compound  space group  method  vibrational free energy (50 K) [meV/atom]  vibrational free energy (100 K) [meV/atom]  vibrational free energy (200 K) [meV/atom]  vibrational free energy (298 K) [meV/atom]  vibrational free energy (600 K) [meV/atom]  vibrational free energy (1000 K) [meV/atom]
Ag2CdI4  I-42m  r2SCAN+rVV10  11  0.0  -39  -90  -290  -616
KHoBeF6  P21/m  DFT-r2SCAN  57  55  43  22  -80  -272
rhombohedral lanthanum iron aluminum oxide La$_{2}$FeAlO$_{6}$  #148  r2SCAN+U  63  61  51  34  -55  -230
trigonal EuSnSbO$_{6}$  #149  DFT-r2SCAN  67  65  56  39  -47  -217
monoclinic Ba$_{2}$Cu(BO$_{3}$)$_{2}$  #12  DFT-r2SCAN  83  81  69  51  -38  -208
Ca3Mo2O7  Cc  r2SCAN+U  62  60  52  36  -52  -224
tetragonal radium iron selenide RaFe$_{2}$Se$_{4}$  #87  r2SCAN+rVV10  26  19  -7  -43  -199  -465
RbGd3F10  P63mc  DFT-r2SCAN  42  39  25  0.0  -115  -327
monoclinic chromium rhodium telluride CrRh$_{2}$Te$_{4}$  #12  DFT-r2SCAN  24  20  -3  -37  -186  -443
orthorhombic titanium boride Ti$_{3}$B$_{4}$  #71  DFT-r2SCAN  89  89  86  77  18  -112
GaAlF6  R-3  DFT-r2SCAN  65  64  56  41  -43  -209
Ag2CuPS4  I-4  DFT-r2SCAN  37  32  11  -20  -156  -395
monoclinic Na(CH$_{4}$ON$_{2}$)Cl·H$_{2}$O  #5  r2SCAN+rVV10  193  192  183  169  101  -29
rhombohedral MnGe$_{2}$Se$_{4}$  #166  r2SCAN+rVV10  25  20  -2  -36  -184  -439
cubic ordered Ba$_{0.25}$Sr$_{0.75}$F$_{2}$  #221  DFT-r2SCAN  38  36  21  -4  -122  -337
Nb5Pd4P4  I4/m  DFT-r2SCAN  38  36  20  -5  -125  -343
tetragonal barium rhodium phosphide BaRh$_{2}$P$_{2}$  #139  DFT-r2SCAN  36  32  14  -14  -143  -372
tetragonal potassium mercury tin selenide K$_{2}$HgSnSe$_{4}$  #121  r2SCAN+rVV10  20  13  -16  -56  -223  -504
BaSrAs4  Pm  r2SCAN+rVV10  23  17  -8  -44  -200  -466
cubic intermetallic Co$_{2}$FeGa  #225  DFT-r2SCAN  40  39  27  4  -105  -309
orthorhombic KNH$_{2}$SO$_{3}$  #57  DFT-r2SCAN  146  144  134  118  42  -103
tetragonal strontium neptunium fluoride SrNp$_{2}$F$_{12}$  #140  DFT-r2SCAN  45  41  25  0.0  -117  -331
monoclinic Na$_{2}$HPO$_{3}$  #14  DFT-r2SCAN  100  99  89  72  -11  -171
triclinic Sr$_{6}$MnIn(BO$_{3}$)$_{6}$  #2  r2SCAN+U  88  86  77  61  -19  -177
rhombohedral scandium gallium vanadium oxide Sc$_{2}$GaVO$_{6}$  #146  r2SCAN+U  68  67  61  47  -31  -190
cubic intermetallic LiRuIn$_{2}$  #225  DFT-r2SCAN  32  27  7  -24  -161  -402
trigonal BaSnP$_{2}$Se$_{8}$  #147  r2SCAN+rVV10  28  22  -4  -40  -193  -455
Cs2HgO2  I4/mmm  r2SCAN+rVV10  30  22  -7  -46  -209  -482
monoclinic strontium platinum oxide Sr$_{3}$Pt$_{2}$O$_{6}$  #15  DFT-r2SCAN  55  53  41  20  -81  -272
KNO$_{3}$ phase IV  #62  DFT-r2SCAN  90  87  72  50  -49  -231
tetragonal titanium platinum gallium antimonide Ti$_{2}$Pt$_{2}$GaSb  #122  DFT-r2SCAN  32  29  11  -17  -147  -378
triclinic CuC$_{2}$S$_{2}$O$_{6}$F$_{6}$  #2  r2SCAN+rVV10  96  93  82  65  -18  -178